Simulation summary

V5Cr intermetallic (Cmmm) was studied in r2SCAN+rVV10, where its average interband ε2 from 800 to 2500 nm equals 31.4, its ⟨σ_abs⟩/V over the 700–1350 nm band for a small sphere in H₂O equals 5.3 μm² per μm³ and its ⟨σ_abs⟩/V over the 400–700 nm band for a small sphere in H₂O equals 10.1 μm² per μm³.

Within r2SCAN+rVV10, CrPt5 intermetallic (Cmmm) is found to have an average interband ε2 from 800 to 2500 nm of 75.8, a ⟨σ_abs⟩/V over the 700–1350 nm band for a small sphere in H₂O of 2.5 μm² per μm³ and a ⟨σ_abs⟩/V over the 400–700 nm band for a small sphere in H₂O of 11.9 μm² per μm³.

Within DFT-r2SCAN, cesium niobium oxide (CsNb4O6) (P4/mmm) is found to have an average interband ε2 from 800 to 2500 nm of 8.0, a ⟨σ_abs⟩/V over the 700–1350 nm band for a small sphere in H₂O of 6.7 μm² per μm³ and a ⟨σ_abs⟩/V over the 400–700 nm band for a small sphere in H₂O of 19.8 μm² per μm³.

Within DFT-r2SCAN, Hf2Sn intermetallic (P63/mmc) is found to have an average interband ε2 from 800 to 2500 nm of 45.3, a ⟨σ_abs⟩/V over the 700–1350 nm band for a small sphere in H₂O of 4.8 μm² per μm³ and a ⟨σ_abs⟩/V over the 400–700 nm band for a small sphere in H₂O of 13.6 μm² per μm³.

Within DFT-r2SCAN, alpha-Pt2Si is found to have an average interband ε2 from 800 to 2500 nm of 14.8, a ⟨σ_abs⟩/V over the 700–1350 nm band for a small sphere in H₂O of 4.4 μm² per μm³ and a ⟨σ_abs⟩/V over the 400–700 nm band for a small sphere in H₂O of 19.8 μm² per μm³.

Within r2SCAN+rVV10, Ho2Mg (I4/mmm) is found to have an average interband ε2 from 800 to 2500 nm of 33.8, a ⟨σ_abs⟩/V over the 700–1350 nm band for a small sphere in H₂O of 6.5 μm² per μm³ and a ⟨σ_abs⟩/V over the 400–700 nm band for a small sphere in H₂O of 16.7 μm² per μm³.

Within DFT-r2SCAN, Ca2MgPd2 intermetallic (Immm) is found to have an average interband ε2 from 800 to 2500 nm of 25.0, a ⟨σ_abs⟩/V over the 700–1350 nm band for a small sphere in H₂O of 6.4 μm² per μm³ and a ⟨σ_abs⟩/V over the 400–700 nm band for a small sphere in H₂O of 34.2 μm² per μm³.

calcium gold germanide (Ca4Au5Ge3) (Cm) was studied in DFT-r2SCAN, where its average interband ε2 from 800 to 2500 nm equals 30.1, its ⟨σ_abs⟩/V over the 700–1350 nm band for a small sphere in H₂O equals 4.7 μm² per μm³ and its ⟨σ_abs⟩/V over the 400–700 nm band for a small sphere in H₂O equals 17.7 μm² per μm³.

Nd6Zn5 intermetallic (Immm) was studied in DFT-r2SCAN, where its average interband ε2 from 800 to 2500 nm equals 32.0, its ⟨σ_abs⟩/V over the 700–1350 nm band for a small sphere in H₂O equals 6.3 μm² per μm³ and its ⟨σ_abs⟩/V over the 400–700 nm band for a small sphere in H₂O equals 17.9 μm² per μm³.

B2 ScAl (Pm-3m) was studied in r2SCAN+rVV10, where its average interband ε2 from 800 to 2500 nm equals 18.0, its ⟨σ_abs⟩/V over the 700–1350 nm band for a small sphere in H₂O equals 2.84 μm² per μm³ and its ⟨σ_abs⟩/V over the 400–700 nm band for a small sphere in H₂O equals 13.9 μm² per μm³.

YFe2Si2 (I4/mmm) was studied in r2SCAN+rVV10, where its average interband ε2 from 800 to 2500 nm equals 27.2, its ⟨σ_abs⟩/V over the 700–1350 nm band for a small sphere in H₂O equals 6.8 μm² per μm³ and its ⟨σ_abs⟩/V over the 400–700 nm band for a small sphere in H₂O equals 17.1 μm² per μm³.

tantalum molybdenum carbide (Ta4MoC4) (I4/m) was studied in DFT-r2SCAN, where its average interband ε2 from 800 to 2500 nm equals 39.8, its ⟨σ_abs⟩/V over the 700–1350 nm band for a small sphere in H₂O equals 4.3 μm² per μm³ and its ⟨σ_abs⟩/V over the 400–700 nm band for a small sphere in H₂O equals 12.9 μm² per μm³.

Ti5Si3C (P63/mcm) was studied in DFT-r2SCAN, where its average interband ε2 from 800 to 2500 nm equals 27.3, its ⟨σ_abs⟩/V over the 700–1350 nm band for a small sphere in H₂O equals 5.0 μm² per μm³ and its ⟨σ_abs⟩/V over the 400–700 nm band for a small sphere in H₂O equals 12.9 μm² per μm³.

Dy5Ru2Bi intermetallic (I4/mcm) was studied in DFT-r2SCAN, where its average interband ε2 from 800 to 2500 nm equals 35.1, its ⟨σ_abs⟩/V over the 700–1350 nm band for a small sphere in H₂O equals 5.3 μm² per μm³ and its ⟨σ_abs⟩/V over the 400–700 nm band for a small sphere in H₂O equals 14.6 μm² per μm³.

Hf2NbSn intermetallic (Cmcm) was studied in DFT-r2SCAN, where its average interband ε2 from 800 to 2500 nm equals 35.1, its ⟨σ_abs⟩/V over the 700–1350 nm band for a small sphere in H₂O equals 5.2 μm² per μm³ and its ⟨σ_abs⟩/V over the 400–700 nm band for a small sphere in H₂O equals 11.6 μm² per μm³.

delta′-Ti2N (I41/amd) was studied in DFT-r2SCAN, where its average interband ε2 from 800 to 2500 nm equals 35.5, its ⟨σ_abs⟩/V over the 700–1350 nm band for a small sphere in H₂O equals 4.7 μm² per μm³ and its ⟨σ_abs⟩/V over the 400–700 nm band for a small sphere in H₂O equals 16.0 μm² per μm³.

scandium niobium carbide (ScNb2C3) (P-3m1) was studied in DFT-r2SCAN, where its average interband ε2 from 800 to 2500 nm equals 18.8, its ⟨σ_abs⟩/V over the 700–1350 nm band for a small sphere in H₂O equals 9.9 μm² per μm³ and its ⟨σ_abs⟩/V over the 400–700 nm band for a small sphere in H₂O equals 11.0 μm² per μm³.

Within DFT-r2SCAN, Ti5CuBi3 intermetallic (P63/mcm) is found to have an average interband ε2 from 800 to 2500 nm of 35.3, a ⟨σ_abs⟩/V over the 700–1350 nm band for a small sphere in H₂O of 5.4 μm² per μm³ and a ⟨σ_abs⟩/V over the 400–700 nm band for a small sphere in H₂O of 14.6 μm² per μm³.

Within DFT-r2SCAN, TmLu2Fe9 (R-3m) is found to have an average interband ε2 from 800 to 2500 nm of 40.2, a ⟨σ_abs⟩/V over the 700–1350 nm band for a small sphere in H₂O of 4.8 μm² per μm³ and a ⟨σ_abs⟩/V over the 400–700 nm band for a small sphere in H₂O of 15.3 μm² per μm³.

terbium chromium carbide (Tb2Cr2C3) (C2/m) was studied in DFT-r2SCAN, where its average interband ε2 from 800 to 2500 nm equals 24.9, its ⟨σ_abs⟩/V over the 700–1350 nm band for a small sphere in H₂O equals 7.1 μm² per μm³ and its ⟨σ_abs⟩/V over the 400–700 nm band for a small sphere in H₂O equals 14.4 μm² per μm³.

Within r2SCAN+rVV10, Hf2Sb3Te (Pnnm) is found to have an average interband ε2 from 800 to 2500 nm of 31.5, a ⟨σ_abs⟩/V over the 700–1350 nm band for a small sphere in H₂O of 4.71 μm² per μm³ and a ⟨σ_abs⟩/V over the 400–700 nm band for a small sphere in H₂O of 10.4 μm² per μm³.

Sc3Ni4Ge4 (Immm) was studied in DFT-r2SCAN, where its average interband ε2 from 800 to 2500 nm equals 23.4, its ⟨σ_abs⟩/V over the 700–1350 nm band for a small sphere in H₂O equals 4.4 μm² per μm³ and its ⟨σ_abs⟩/V over the 400–700 nm band for a small sphere in H₂O equals 13.7 μm² per μm³.

Within DFT-r2SCAN, titanium tin oxide (Ti3SnO) (Pm-3m) is found to have an average interband ε2 from 800 to 2500 nm of 32.2, a ⟨σ_abs⟩/V over the 700–1350 nm band for a small sphere in H₂O of 3.7 μm² per μm³ and a ⟨σ_abs⟩/V over the 400–700 nm band for a small sphere in H₂O of 18.2 μm² per μm³.

Within DFT-r2SCAN, zirconium tantalum nitride (Zr3TaN2) (R-3m) is found to have an average interband ε2 from 800 to 2500 nm of 45.1, a ⟨σ_abs⟩/V over the 700–1350 nm band for a small sphere in H₂O of 5.4 μm² per μm³ and a ⟨σ_abs⟩/V over the 400–700 nm band for a small sphere in H₂O of 20.7 μm² per μm³.